Sr2Hf3O8 (C2/m, No. 12), point defect Va_Sr by r2SCAN with HSE06 band edges => zero-phonon line energy E_ZPL for capture of an electron by the defect with charge -1 4.28 eV, E_rel (e⁻ capture at q = -1) 1.47 eV, mean phonon energy Eph for capture of an electron by the -1 charge state 50 meV, Huang–Rhys factor (lower bound) for electron capture in the -1 charge state 29.2, classical nonradiative multiphonon (NMP) barrier for electron capture in charge state -1 1.34 eV, luminescence peak if a centre of charge -1 captures an electron radiatively 2.81 eV
Sr3Nb4O12 (Im-3, No. 204), (110) surface plane, 2 O termination above Sr2Nb2O2 by r²SCAN => workfunction 3.07 eV